[PBE0-D3(BJ)//ωB97X-D3(BJ)] SiFCl2 + I⁻ channel of DEA to gaseous SiFCl2I (remark: not checked against measurements): thermochemical reaction threshold ΔE(0 K) = 0.19 eV
[ωB97M-V//ωB97X-D3(BJ)] gas-phase dissociative ionization e⁻ + MoCl3(PMe3)2 → MoCl3(PMe3) + PMe3⁺ + 2 e⁻ (remark: not checked against measurements; a ground state's spin is unsure): thermochemical reaction threshold ΔE(0 K) = 9.28 eV
[ωB97M-V//ωB97X-D3(BJ)] fragmentation of an isolated RuCl2(CO)4 molecule into RuCl2(CO)3⁻ and CO upon electron attachment (remark: not checked against measurements): thermochemical reaction threshold ΔE(0 K) = -1.56 eV
[B2GP-PLYP-D3(BJ)//ωB97X-D3(BJ)] gas-phase dissociative electron attachment e⁻ + TiCl4(NCMe) → TiCl3(NCMe) + Cl⁻, NCMe: acetonitrile (remark: not checked against measurements): thermochemical reaction threshold ΔE(0 K) = -0.19 eV
[PBE0-D3(BJ)//ωB97X-D3(BJ)] the gas-phase dissociative electron attachment e⁻ + TaCl3Br2 → TaCl2Br2⁻ + Cl (remark: not checked against measurements): thermochemical reaction threshold ΔE(0 K) = 1.66 eV
[ωB97M-V//ωB97X-D3(BJ)] the gas-phase ion-pair formation e⁻ + ZrF4(NHMe2) → ZrF4⁻ + HNMe2⁺ + e⁻ (remark: not checked against measurements): thermochemical reaction threshold ΔE(0 K) = 8.78 eV
[CCSD(T)//ωB97X-D3(BJ)] the gas-phase dissociative electron attachment e⁻ + SiH3Me → SiH2Me⁻ + H (remark: not checked against measurements): thermochemical reaction threshold ΔE(0 K) = 2.81 eV
[r2SCAN-D4//ωB97X-D3(BJ)] gas-phase dissociative electron attachment e⁻ + AlMe2(NHtBu) → AlMe2 + NHtBu⁻ (remark: not checked against measurements): thermochemical reaction threshold ΔE(0 K) = 3.46 eV